First-principles data

## clean (111) facet of Cu, (1,3-cyclohexadiene)(methylcyclopentadienyl)iridium adsorbed on a full inhibitor layer of aniline (bound by aniline → C6H6N* + ½ H2; 5.4 per nm²), 1.48 nm² cell
transition-state theory on optB88-vdW//r2SCAN+rVV10 results
remark: not checked against measurements; with estimated vibrations
log10 of the rate constant of molecular desorption in s⁻¹ (150 °C): 11.8

## a-HfO$_{2}$ with a surface OH coverage of 6.7 per nm², tetrakis(dimethylamido)hafnium adsorbed on a full inhibitor layer of pinacolborane (bound by HBpin + H* → BC6H12O2* + H2; 3.3 per nm²), 1.19 nm² cell
transition-state theory on r2SCAN+rVV10 results
remark: not checked against measurements; one patch of a glass that a learned potential made; with estimated vibrations
log10 of the rate constant of molecular desorption in s⁻¹ (150 °C): 12.4